Within DFT (r2SCAN), Cs3RbPd2Se4 (C2, No. 5) is found to have a directionally averaged long-wavelength refractive index of 2.403. Within HSEsol, Pt2Si3 (P63/mmc) is found to have a volume per atom of 16 Å³ per atom. Within MACE-MPA-0 (machine-learned potential), NaLiBe2As2 (P-3m1, No. 164) is found to have a shear modulus (VRH average) of 36.91 GPa, an aggregate Young's modulus Y (VRH) of 90.43 GPa, a C11 of 156.7 GPa, a C12 of 40.99 GPa, a C13 of 23.74 GPa and a C33 of 60.51 GPa. Within hybrid DFT (HSE06), In3GaP3As (Pm, No. 6) (at p = 4 GPa) is found to have an a of 5.755 Å, a cell parameter along the b axis of 4.048 Å, a c lattice constant of 8.135 Å, a density of 5.100 g/cm³, a mean NN distance of 2.437 Å and a smallest first-neighbour distance of arsenic of 2.422 Å. Within DFT (LDA), Mg2Zn2S3Te (P3m1) (at 6 GPa) (remark: doubtful: the gap is so narrow that the bands may be crossed or inverted) is found to have a calculated Eg (direct) of 0.036 eV. SrAu2Zn (R-3m, No. 166) was studied in optPBE-vdW, where its elastic Debye temperature θD equals 172.8 K. Within MACE-MPA-0 (machine-learned potential), Ni2GaZn (P63/mmc, No. 194) is found to have a formation energy per atom of -0.3 eV atom⁻¹. Within DFT (PBEsol), ordered PbGe0.75Sn0.25 (R3m, No. 160) is found to have a lowest zone-center optical phonon frequency (negative if imaginary) of 16.86 cm^-1. Ag2AuCu5 (Cmmm, No. 65) was studied in vdW-DF-cx (remark: doubtful: it includes the strain energy of another functional's geometry), where its formation energy per atom equals 0.0 eV atom⁻¹. Nb4W5 (P-3m1) was studied in PET-OMat-S (machine-learned potential), where its volume per atom equals 17 Å³ per atom. BaAu3 (R-3m, No. 166) was studied in SOGGA11, where its calculated Eg equals 0.0 eV. Within SevenNet-l3i5 (machine-learned potential), Mg3Mo2WRh6 (Cmmm, No. 65) is found to have a shear modulus (VRH average) of 50.68 GPa, an aggregate Young's modulus Y (VRH) of 135.6 GPa, a maximum zone-centre vibrational frequency of the computational cell of 306.7 cm^-1, an enthalpy of mixing ΔH_mix from the P4/mmm end members MgWRh2 and MgMoRh2 of -9.408 meV per atom, a Voigt-Reuss-Hill Poisson ratio ν_VRH of 0.338 and a polycrystalline longitudinal sound velocity of 4.642 km/s. Within DFT (r2SCAN), Sc6YGaO12 (R-3) is found to have a density of 4.285 g/cm³, a mean NN distance of 2.027 Å, an a of 9.044 Å, a c lattice constant of 10.18 Å, an Y–neighbour distance averaged over the 6 closest atoms of 2.214 Å and a Ga–neighbour distance averaged over the 6 closest atoms of 1.989 Å. Within BEEF-vdW, SrZn (R-3m, No. 166) is found to have a volume per atom of 35 Å³ per atom. SnWS2Se2 (P-6m2, No. 187) was studied in SCAN+rVV10, where its calculated Eg equals 0.0 eV. Within HISS, Ir5Tl (Cmmm, No. 65) is found to have a N(E) within ~0.2 eV of EF of 0.566 states/eV per atom. SrPbFeBiO6 (F-43m, No. 216) was studied in OFR2 (remark: not the ground state), where its formation energy per atom equals -1.5 eV atom⁻¹. Within DFT (PBEsol), CaYRu2Si2 (P4mm, No. 99) is found to have a bulk resistivity at room temperature of 44 μΩ·cm. ScInAl2N4 (R3m, No. 160) (ε_biax = +0.5% in the (0001) plane) was studied in DFT (PBEsol), where its E_strain equals 0.733 meV per atom and its half-trace of the in-plane stress tensor (compression negative) equals 2.608 GPa. Within DFT (LDA), Li5Cu3 (P4/mmm, No. 123) (with the lattice vectors of Au5Cu3) is found to have a N(E) within ~0.2 eV of EF of 0.340 states/eV per atom. Within MN15, LuSc3N4 (P-43m, No. 215) is found to have a calculated Eg (direct) of 4.907 eV. Within BEEF-vdW, Au5InSb (P4/mmm) (on the lattice of Pd5InSb) is found to have a N(E) within ~0.2 eV of EF of 0.288 states/eV per atom. Within MACE-MPA-0 (machine-learned potential), Nb3Au2 (I4/mmm, No. 139) (+2.4% biaxial strain in (001), no Poisson relaxation) is found to have a lowest zone-center optical phonon frequency (negative if imaginary) of 77.12 cm^-1. magnesium boronitride (P63/m, No. 176) was studied in PET-OMAD-S (machine-learned potential), where its C44 equals 90.86 GPa, its Voigt-Reuss-Hill Poisson ratio ν_VRH equals 0.236, its polycrystalline longitudinal sound velocity equals 9.281 km/s, its polycrystalline transverse sound velocity equals 5.452 km/s and its elastic Debye temperature θD equals 832.2 K. In2ZrF6 (C2/m) (+2% uniaxial strain along [100], other dimensions held) was studied in DFT (r2SCAN), where its E_strain equals 0.959 meV per atom and its uniaxial stress (tension positive) equals 0.763 GPa. Within hybrid DFT (HSE06), ordered Hf0.25Zr0.75Pd2 (Immm, No. 71) is found to have a formation energy per atom of -1.0 eV atom⁻¹. Within DFT (r2SCAN), Y3Au3Ag3Al2Ga (Imm2) is found to have a N(E) within ~0.4 eV of EF of 0.357 states/eV per atom, a maximum zone-centre vibrational frequency of the computational cell of 217.6 cm^-1 and an enthalpy of mixing ΔH_mix from the F-43m end members YAuAgAl and YAuAgGa of -6.986 meV per atom. Within DFT (PBEsol), Cs3RbAu2P2 (Pm) is found to have a volume per atom of 33 Å³ per atom. Within hybrid DFT (HSE06), NaAgCdGeO4 (I-4) is found to have a volume per atom of 15 Å³ per atom. SbPO2F6 (P-1, No. 2) was studied in rVV10, where its volume per atom equals 14 Å³ per atom. Within PET-MAD-S 1.6 (machine-learned potential), V6MoRh (Cmmm, No. 65) is found to have a formation energy per atom of -0.2 eV atom⁻¹. ZnAlBiTe (R3m, No. 160) (with the lattice vectors of ZnAlSbTe) was studied in LC-ωPBE, where its calculated Eg (direct) equals 5.512 eV.